| compound | space group | method | remark | effective mass of electrons [m0] |
|---|---|---|---|---|
| Pd2P4S11O | P2 | HSE | - | 0.92 |
| P4O2S2TeSe | Cm | GGA-PBEsol | - | 0.31 |
| GaB2As2Sb | P3m1 | LDA | doubtful | 0.33 |
| Cs4AuBr2Cl | P2/m | r²SCAN | doubtful | 0.62 |